Simulation summary

A-type Pm2O3 / r2SCAN meta-GGA / formation enthalpy -3.7 eV/atom